[DFT-PBEsol] monoclinic Pd7Ni2Te (C2/m, No. 12): calculated density = 11.24 g/cc, Fermi-level density of states = 1.04 per eV per atom
[DFT-r2SCAN] orthorhombic lutetium nickelate (LuNiO3) (Cmc2_1, No. 36): calculated density = 8.15 g/cc, energy relative to competing phases = 99 meV atom⁻¹, cohesive energy per atom = 5.90 eV per atom
[r2SCAN+rVV10] rhombohedral Sn3InSb (R3m, No. 160): volume = 34.9 Å^3/atom
[DFT-r2SCAN] orthorhombic SnZrS3 (Pnma, No. 62): bulk modulus = 23 GPa
[rev-vdW-DF2] orthorhombic TiSe5 (Cmcm, No. 63): volume = 24.2 Å^3/atom
[r2SCAN+rVV10] monoclinic Cu4Y3ErGe4 (Pm, No. 6): bulk modulus = 90 GPa
[r2SCAN+rVV10] trigonal mercury(II) iodide (HgI2) (P-3m1, No. 164), (10-11) surface: surface energy γ = 0.21 J/m^2
[r2SCAN+rVV10] monoclinic VSnPt2Se6 (Pm, No. 6): formation energy = -0.54 eV per atom
[DFT-r2SCAN] tetragonal Ga3Cu5Cr2 (P4/mmm, No. 123): calculated density = 8.02 g/cc, energy relative to competing phases = 69 meV atom⁻¹, cohesive energy per atom = 3.53 eV per atom, Fermi-level density of states = 0.32 per eV per atom
[DFT-r2SCAN] HfMo2O5 (P-1): highest magnetic moment on any atom = 0.50 Bohr magnetons, volume magnetization μ0M = 0.00 T, energy gain of the FM state over the most stable alternative spin configuration = -27 meV per magnetic atom
[r2SCAN+rVV10] monoclinic CuTiO5Se (P2_1/c, No. 14): volume = 12.2 Å^3/atom
[r2SCAN+rVV10] Bi2ZnZrO6 (Pba2): magnetic moment per atom = 0.00 Bohr magnetons per atom
[DFT-HSE06] triclinic MoMg3N4 (P-1, No. 2): theoretical direct band gap = 2.91 eV
[the RPA on two polymorphs] alpha-triphosphorus pentanitride (C2/c, No. 15): RPA correction to ΔE relative to the starting polymorph = 0.0 meV atom⁻¹, energy above the starting polymorph (RPA) = 0.0 meV atom⁻¹
[revTPSS] Pd3Si (Pnma): calculated density = 10.18 g/cc, Fermi-level density of states = 0.19 per eV per atom [experiment: density = 10.12 g/cm³ (cementite (D011), calculated from X-ray cell)]
[DFT-r2SCAN] ScIn5O4 (P2/m): formation energy = -1.67 eV per atom